Simulation summary

Within HSE06+D3(BJ), P2S3 (space group Pnma) is found to have an electron effective mass m* of 0.51 m_e.
Hf₂N₂AtBr (space group #15) was studied in HSE06+D3(BJ), where its electron effective mass m* equals 0.45 m_e.
AuLi₂Br (space group #225) was studied in HSEsol, where its electron effective mass m* equals 0.14 m_e.
Within PBEsol, HgCd₄Te₅ (space group #82) is found to have an electron effective mass m* of 0.03 m_e.
Within r2SCAN, ScSb₂S₄Br (space group #12) (remark: doubtful) is found to have an electron effective mass m* of 0.47 m_e.
Within N12, SnIn₂MgN₄ (space group #121) is found to have an electron effective mass m* of 0.06 m_e.
Within WC, BiLiSr (space group #194) is found to have an electron effective mass m* of 0.06 m_e.
LaFrS₂ (space group #194) was studied in PBEsol, where its electron effective mass m* equals 0.57 m_e.
Within PBEsol+D3(BJ)-ATM, MgGa2Se4 (space group P-42m) is found to have an electron effective mass m* of 0.16 m_e.
Within LDA, PdCsCl₃ (space group #12) is found to have an electron effective mass m* of 2.33 m_e.
Within MS-PBEl, LiNaH₂S₂ (space group #5) is found to have an electron effective mass m* of 0.50 m_e.
Within r2SCAN+D3(BJ)-ATM, Bi₂Si₂O₇ (space group #12) is found to have an electron effective mass m* of 0.70 m_e.
Within r2SCAN, NbSbP2O10 (space group P4mm) is found to have an electron effective mass m* of 0.37 m_e.
CaBa₃Se₄ (space group #65) was studied in r2SCAN (remark: doubtful), where its electron effective mass m* equals 0.43 m_e.
Within PBEsol, Al₂BPAs₂ (space group #156) is found to have an electron effective mass m* of 0.16 m_e.
Within r2SCAN, Sn₂CaSrN₄ (space group #99) is found to have an electron effective mass m* of 0.23 m_e.